Calculated properties

formula, space group, method, remark, result
Br6CsHPd, P-1, HSE06, -, calculated electronic band gap 1.33 eV
AgAu2YZn2, P-3m1, r2SCAN, -, spectral extent of optical hyperbolicity 0.00 eV; average interband dielectric loss factor ε″ over the 800–2500 nm band 39
C18H12Lu2O14, P-1, r²SCAN+rVV10, -, n(C 2p) per atom summed over filled states 2.5; normalized first moment of the occupied C 2p projected density of states about the VBM -4.62 eV; n(O 2p) per atom summed over filled states 4.7; normalized first moment of the occupied O 2p projected density of states about the VBM -3.34 eV
AlCo4Mn3, I4/mmm, r2SCAN, -, magnetic polarization J 1.54 T; Fermi-level spin polarization 89 %
Ca2Rh9Y, R-3m, r2SCAN, "metallic, and in good metals electrons carry most of the heat", Pugh ratio (K/G) 2.83; speed of longitudinal sound waves 5.11 km s⁻¹; transverse sound velocity 2.50 km s⁻¹; average speed of sound 2.81 km s⁻¹; Debye temperature 325 K; minimum lattice thermal conductivity κ_min 0.85 W m⁻¹ K⁻¹
LaMgNbO6Sr, I-4, r²SCAN + spin-orbit coupling, -, spin-orbit-induced spin splitting in the valence band 0.00 meV; conduction-band spin splitting 0.00 meV
B4BiO12Sc3, R32, HSE06, -, calculated electronic band gap 5.23 eV
La3Pd3Cu, C2/m, r2SCAN, -, unscreened plasma frequency 3.08 eV; rms Fermi velocity ⟨v_F²⟩^(1/2) 3.40 ×10⁵ m/s; λ × ρ0 19.0 ×10⁻¹⁶ Ω m²; lowest Drude plasma frequency 2.65 eV; Drude plasma energy (maximum over directions) 3.32 eV; best-axis ρλ 16.8 ×10⁻¹⁶ Ω m²
Mg11Pt8Y17, Pmmm, r2SCAN, -, volume per atom 25.2 Å^3/atom
Ta4AlGe, P4/mcc, r2SCAN, -, closest Al–Al contact distance 2.58 Å; closest Ge–Ge contact distance 2.58 Å; closest Ta–Ge contact distance 2.67 Å
BaMg5, F-43m, r2SCAN, -, DOS at the Fermi level 0.63 per eV per atom
C12H12BiBr3N2, P-1, r²SCAN+rVV10, -, formation energy -0.15 eV atom⁻¹